DFT results

| Crystal | Space group | Method | Result |
|---|---|---|---|
| orthorhombic Cr₃GeN | #63 | r2SCAN meta-GGA | Fermi-level density of states 0.61 per eV per atom |
| cubic ScZrPtCu | #216 | r2SCAN meta-GGA | modulus of elasticity in shear 35.1 GPa; modulus of elasticity in tension 96.9 GPa; Poisson's ratio 0.38; calculated density 9.25 g cm⁻³; bulk modulus −V(∂P/∂V) 137 GPa; universal elastic anisotropy (AU) 0.02 |
| monoclinic KVO₂(SeO₄)·H₂O | #14 | r2SCAN meta-GGA | n(Se 4p) per atom summed over filled states 1.4; centroid of the occupied Se 4p PDOS (E_VBM = 0) -5.63 eV; n(O 2p) per atom summed over filled states 4.8; centroid of the occupied O 2p PDOS (E_VBM = 0) -2.36 eV |
| MnVS4 | P2/m | r2SCAN+rVV10 | stiffness coefficient c44 14.5 GPa; stiffness coefficient c55 14.5 GPa; stiffness coefficient c66 46.7 GPa; stiffness coefficient c15 -4.8 GPa; stiffness coefficient c25 5.4 GPa; stiffness coefficient c35 -0.3 GPa |